YbIr3Ge2 (Imma) | r2SCAN meta-GGA | heat of formation -0.61 eV/atom
HfW3C4 (R3m) | r2SCAN meta-GGA | compression modulus 357 GPa
LiScIrSb (F-43m) | the study of doping limits (r2SCAN, against HSE06's band edges) | p-type doping limit above the VBM -0.60 eV | EC − EF at the n-type doping limit 1.70 eV
Cd2GeS4 (I-4) | HSE06 hybrid DFT | computed bandgap 2.80 eV
MgGaAlO4 (Imma), neutral oxygen monovacancy (VO) | r2SCAN meta-GGA | change in total supercell magnetisation on introducing a vacancy 0.00 Bohr magnetons
FeGa (R-3m) | r2SCAN meta-GGA | magnetic moment 1.18 Bohr magnetons per atom
Zr3C2 (R-3m), (0001) surface | r2SCAN+rVV10 | γ_surf 1.66 J m⁻²
Sm9Fe8Ge12O48 (C2) | r2SCAN meta-GGA | shear modulus G 63 GPa | Young's modulus 163 GPa
ZrWSi (Pnma), (112) facet | r2SCAN meta-GGA | vacuum work function 4.21 eV
CaMgMo6S8 (P1) | evGW0 | computed bandgap 2.00 eV
Mg(BF4)F (C2/c) | r2SCAN+rVV10 | shear modulus G 27 GPa | Young's modulus 66 GPa
CsZr6C4Bi3 (R-3m) | r2SCAN meta-GGA (remark: the magnetic order is undecided) | magnetic moment 0.07 Bohr magnetons per atom
Ag3InF6 (P-31c) | r2SCAN+rVV10 | energy separation to the next conduction band at the CBM 2.37 eV | smallest separation ΔE_min to the next band for near-edge hole states 0.00 eV | smallest principal effective mass of holes 10.02 m0 | absolute VBM offset between spin channels 0.00 eV | energy separation between the highest and second-highest valence bands at the VBM k-point 0.00 eV
CsGaPo2 (I4/mcm) | HSE06 hybrid DFT | magnetic moment 0.00 Bohr magnetons per atom
antimony selenobromide (SbSeBr) (Pnma), (101) facet | r2SCAN+D4 | valence band maximum below the vacuum level 6.03 eV
BTe (P6_3/mmc) | DD-RSH-CAM with spin-orbit coupling | computed DD-RSH-CAM minimum direct gap minus fundamental gap 1.51 eV
NbVO2F6 (Amm2) | r2SCAN+rVV10 | heat of formation -3.09 eV/atom
Cu8Cd7PdAl8S24 (P1) | r2SCANh | magnetic moment 0.04 Bohr magnetons per atom
Ba4Mg2Cd2SbAs3F4 (Cmm2) | HSE06 hybrid DFT | computed bandgap 1.87 eV
β-Ga2Se3 (Cc) | DD-r2SCANH with spin-orbit coupling | difference between the lowest direct and fundamental band gaps (E_dir − Eg) in DD-r2SCANH 0.00 eV
Bi3SnTa3WO16 (P-1) | r2SCAN meta-GGA | magnetic moment 0.00 Bohr magnetons per atom
CoO2 (R-3m) | r2SCAN+U+rVV10 | largest atomic magnetic moment 1.04 Bohr magnetons | magnetization 0.00 T | E(lowest non-FM order) − E(FM) -19 meV per magnetic atom
Li5Ti10B24 (P2/m) | r2SCAN meta-GGA | magnetic moment 0.00 Bohr magnetons per atom
Au2AsP2 (C2/m), (111) facet | r2SCAN meta-GGA | vacuum work function 5.19 eV
In5As3P2 (Imm2) | the study of doping limits (r2SCAN, against HSE06's band edges) | EC − EF at the n-type doping limit -1.16 eV | p-type doping limit above the VBM -0.51 eV
Sc3Zr2Bi3 (P6_3/mcm) | r2SCAN+rVV10 | shear modulus G 40.6 GPa | Young's modulus 105 GPa
Cu2PtI3 (Imm2), (010) facet | r2SCAN meta-GGA | γ_surf 0.08 J m⁻²
BeInAl2AsSe4 (P1) | r2SCAN+rVV10 | shear modulus G 29 GPa | Young's modulus 73 GPa
Ti10Cd2PbB16 (P3m1) | r2SCAN meta-GGA | density 5.87 g/cc | decomposition energy ΔEd (compound minus competing phases) 30 meV atom⁻¹ | cohesive energy Ec 6.11 eV/atom | total density of states (TDOS) at EF 0.23 per eV per atom
TiWTc2 (Fm-3m) | r2SCAN meta-GGA | compression modulus 276 GPa
MgCr2Pt8Cu (P4/mmm) | r2SCAN meta-GGA | compression modulus 211 GPa
MgAl10O15 (P3) | r2SCAN meta-GGA | heat of formation -3.10 eV/atom